Cd2SSe4Zn3 [No. 160] by Stillinger-Weber (force field) => C44 27.67 GPa, Poisson's ratio ν_H in the Hill approximation 0.283, longitudinal acoustic velocity (polycrystalline average) 4.503 km/s, polycrystalline transverse sound velocity 2.476 km/s, elastic-constant Debye temperature T_D 284.4 K
Cu2GeS3 [No. 44], +2.4% strain along the [001] axis, no transverse cell relaxation by SOGGA => DOS near E_F (about ±0.2 eV) 0.089 states/eV per atom, E_strained − E_unstrained 3.277 meV per atom, uniaxial stress (+ tensile, − compressive) 2.659 GPa
TlCdRhCl6 (thallium cadmium rhodium chloride) [No. 149] by HSE06 => mean atomic volume 29.3 Å³ per atom
LuWN3 (lutetium tungsten nitride) [No. 161] by HSE06 => calculated bandgap energy 2.51 eV
Ti2W [Cmcm] by HSE06 => calculated bandgap energy 0.00 eV
intermetallic Zr2MoAu [No. 225], ε_biax = +3% in the (001) plane, all other strains zero by MS-PBEl => calculated bandgap energy 0.00 eV
ZrMo5C6 [P4/mmm] by r2SCAN => DOS near E_F (about ±0.4 eV) 0.567 states/eV per atom
In3SnPb2Sb3 (indium tin lead antimonide) [No. 146] by MACE-MPA-0 (machine-learned potential) => polycrystalline transverse sound velocity 1.171 km/s, elastic-constant Debye temperature T_D 123.8 K